Compound, Space group, System, Functional, Work function φ [eV]
Zr3W3N4, C2, "(100) surface, 7.8 Å film", r2SCAN, 3.5
TaCuZn₂(110), "P4/mmm, tetragonal", 3.9 Å film, r2SCAN, 4.2